Calculated properties

According to r²SCAN, Au3Sn2Cu2Al2 (P3m1, No. 156) (remark: doubtful: it includes the strain energy of another functional's geometry) has an energy of formation of -0.1 eV/atom. At the GGA-PBE level, Na2TaNbO6 (P4mm, No. 99) shows a calculated smallest direct gap of 2.527 eV. According to HSE, SrCaZr2O6 (P4/mmm) has a calculated smallest direct gap of 5.330 eV. According to SevenNet-0 (machine-learned potential), a sheet of TiSSe (remark: without LO-TO splitting) has a top optical phonon of 346 cm-1.